Simulation summary

The initial uptake of HfCl4 after the inhibitor bis(dimethylamino)dimethylsilane (100 Pa; a full layer wherever it stays) on bare Cu(111) versus amorphous Ta2O5 with 4.7 OH per nm² (precursor at 10 Pa) was studied in transition-state theory on r²SCAN+rVV10 (no better than guessing on published processes) (remark: this method missed its lab check on sticking probabilities; first steps on ideal surfaces, not a film's selectivity; one patch of a glass that a learned potential made; the limits are for a further step that takes 1 s or no time; the slab has a lower form; this approach missed its lab check on selectivity), where its lower limit of log10 of the uptake rate on Cu(111) over that on Ta2O5 (150 °C) equals 11.7 and its upper limit of log10 of the uptake rate on Cu(111) over that on Ta2O5 (150 °C) equals 14.7.